First-principles data

In2Si2O7 (C2/m) (-0.8% uniaxial strain along [010]) was studied in DFT (PBEsol), where its energy relative to the unstrained cell equals 0.308 meV/atom and its uniaxial stress, positive in tension equals -1.021 GPa.
thallium hexafluoroarsenate (TlAsF6) (R-3, no. 148) (under biaxial strain of +3% in the (11-20) plane) was studied in BEEF-vdW, where its energy relative to the unstrained cell equals 1.339 meV/atom and its mean in-plane stress, positive in tension equals 0.711 GPa.
AsB4PSb2 (I-42m, no. 121) (under biaxial strain of -1.5% in the (001) plane) was studied in SevenNet-l3i5 (machine-learned potential), where its energy relative to the unstrained cell equals 4.569 meV/atom and its mean in-plane stress, positive in tension equals -3.251 GPa.
Within vdW-DF2, H4PdSr (Immm, no. 71) (+3% shear deformation between [001] and [100]) is found to have an energy relative to the unstrained cell of 0.099 meV/atom and a shear stress of 0.081 GPa.
MgPtSc (Cmcm, no. 63) (under biaxial strain of -3% in the (001) plane) was studied in PET-OMat-S (machine-learned potential), where its energy relative to the unstrained cell equals 18.32 meV/atom and its mean in-plane stress, positive in tension equals -5.202 GPa.
gallium tantalate (GaTaO4) (Cmmm, no. 65) (uniaxial ε_[010] = +3%, ε_⊥ = 0) was studied in SevenNet-l3i5 (machine-learned potential), where its energy relative to the unstrained cell equals 6.343 meV/atom and its uniaxial stress, positive in tension equals 5.589 GPa.
AgCdCuS3SeSn (P1, no. 1) (under biaxial strain of +3% in the (010) plane) was studied in DFT (LDA), where its energy relative to the unstrained cell equals 8.842 meV/atom and its mean in-plane stress, positive in tension equals 2.116 GPa.
barium zincate (BaZnO2) (P3121, no. 152) (uniaxial strain ∥ [0001]: -1.2%) was studied in rigid-ion Morse (force field), where its energy relative to the unstrained cell equals 0.445 meV/atom and its uniaxial stress, positive in tension equals -0.702 GPa.
Within DFT (r2SCAN), LaTaO4 (I41/a) (+3.6% biaxial strain in the (001) plane) is found to have an energy relative to the unstrained cell of 26.22 meV/atom and a mean in-plane stress, positive in tension of 7.607 GPa.
Within MACE-MPA-0 (machine-learned potential), Bi2CaO6Sn (R3, no. 146) (uniaxial ε_[11-20] = +1%, ε_⊥ = 0) is found to have an energy relative to the unstrained cell of 0.640 meV/atom and a uniaxial stress, positive in tension of 1.328 GPa.
Within r2SCAN+rVV10, Cd4MgS2Se3 (R3m, no. 160) (uniaxial strain ∥ [0001]: -4.5%) is found to have an energy relative to the unstrained cell of 10.35 meV/atom and a uniaxial stress, positive in tension of -2.654 GPa.
Sc2AlN3 (I4/mmm) (+1.5% uniaxial strain along [001]) was studied in PET-MAD-S 1.6 (machine-learned potential), where its energy relative to the unstrained cell equals 2.378 meV/atom and its uniaxial stress, positive in tension equals 4.727 GPa.
Within mBEEF, titanium dioxide-II (Pbcn, no. 60) (uniaxial strain ∥ [010]: -1.2%) is found to have an energy relative to the unstrained cell of 1.706 meV/atom and a uniaxial stress, positive in tension of -3.005 GPa.
Within hybrid DFT (HSE06), As3Nb3PSb2Ta3 (C2, no. 5) (under biaxial strain of -2.25% in the (001) plane) is found to have an energy relative to the unstrained cell of 24.65 meV/atom and a mean in-plane stress, positive in tension of -10.12 GPa.
Within DFT (r2SCAN), AuLaSSrTe2 (Cmcm, no. 63) (under biaxial strain of +1.6% in the (001) plane) is found to have an energy relative to the unstrained cell of 4.005 meV/atom and a mean in-plane stress, positive in tension of 1.324 GPa.
Within DFT (LDA), HP3-silicon disulfide (+3.38% shear deformation between [110] and [001]) is found to have an energy relative to the unstrained cell of 3.103 meV/atom and a shear stress of 1.438 GPa.
GaIn2N4Sc (Cm, no. 8) (under biaxial strain of -2% in the (100) plane) was studied in DFT (PBEsol), where its energy relative to the unstrained cell equals 12.67 meV/atom and its mean in-plane stress, positive in tension equals -9.154 GPa.
AsCa2Mg2P3Sr2 (Cm, no. 8) (+0.75% shear deformation between [001] and [010]) was studied in DFT (PBEsol), where its energy relative to the unstrained cell equals 0.171 meV/atom and its shear stress equals 0.298 GPa.
PtS4Se2Sn2 (C2/m, no. 12) (under biaxial strain of -1% in the (100) plane) was studied in rVV10, where its energy relative to the unstrained cell equals 0.921 meV/atom and its mean in-plane stress, positive in tension equals -0.642 GPa.
S2Se4SnZr2 (P3m1, no. 156) (uniaxial strain ∥ [11-20]: -2.4%) was studied in r2SCAN+D3(BJ), where its energy relative to the unstrained cell equals 5.429 meV/atom and its uniaxial stress, positive in tension equals -2.993 GPa.
GeSi5 (P3m1, no. 156) (under biaxial strain of -1.5% in the (0001) plane) was studied in Tersoff (force field), where its energy relative to the unstrained cell equals 6.152 meV/atom and its mean in-plane stress, positive in tension equals -3.268 GPa.
BrCl3PdTl2 (Amm2, no. 38) (uniaxial ε_[001] = +1.6%, ε_⊥ = 0) was studied in DFT (PBEsol), where its energy relative to the unstrained cell equals 0.573 meV/atom and its uniaxial stress, positive in tension equals 0.381 GPa.
Within DFT (PBEsol), CsRbAuF6 (Cm) (+2% biaxial strain in the (010) plane) is found to have an energy relative to the unstrained cell of 1.476 meV/atom and a mean in-plane stress, positive in tension of 0.590 GPa.
AsIn6P3Sb2 (P3m1, no. 156) (uniaxial strain ∥ [1-100]: -0.5%) was studied in HISS (remark: doubtful: the result may have an error that comes from the set-up or the analysis), where its energy relative to the unstrained cell equals 0.258 meV/atom and its uniaxial stress, positive in tension equals -0.563 GPa.
AgCsF6Hf (P312, no. 149) (+6.75% shear deformation between [1-100] and [11-20]) was studied in DFT (r2SCAN), where its energy relative to the unstrained cell equals 0.971 meV/atom and its shear stress equals 0.236 GPa.
Within DFT (r2SCAN), Al2InN3 (P3m1, no. 156) (uniaxial strain ∥ [0001]: +1.5%) is found to have an energy relative to the unstrained cell of 3.016 meV/atom and a uniaxial stress, positive in tension of 5.540 GPa.
Within r2SCAN+D4, C (Fd-3m) (+2.4% uniaxial strain along [111]) is found to have an energy relative to the unstrained cell of 11.87 meV/atom and a uniaxial stress, positive in tension of 27.50 GPa.
PtS6Zr2 (P-3m1, no. 164) (uniaxial strain ∥ [1-100]: +1%) was studied in r2SCAN+D3(BJ), where its energy relative to the unstrained cell equals 0.980 meV/atom and its uniaxial stress, positive in tension equals 1.482 GPa.
Within DFT (LDA), AsGa2In2P2Sb (P2, no. 3) (under biaxial strain of +2% in the (100) plane) is found to have an energy relative to the unstrained cell of 5.905 meV/atom and a mean in-plane stress, positive in tension of 1.848 GPa.
Cu (Fm-3m) (-2% uniaxial strain along [001]) was studied in PET-OMAD-S (machine-learned potential), where its energy relative to the unstrained cell equals 0.935 meV/atom and its uniaxial stress, positive in tension equals -1.244 GPa.
dicopper tin trisulfide (Cu2SnS3) (Imm2, no. 44) (under biaxial strain of +1% in the (001) plane) was studied in hybrid DFT (HSE06), where its energy relative to the unstrained cell equals 0.973 meV/atom and its mean in-plane stress, positive in tension equals 0.776 GPa.
Within DFT (PBEsol), Ba2Cd2Cu2S5 (C2/m, no. 12) (uniaxial ε_[001] = +2%, ε_⊥ = 0) is found to have an energy relative to the unstrained cell of 1.780 meV/atom and a uniaxial stress, positive in tension of 1.204 GPa.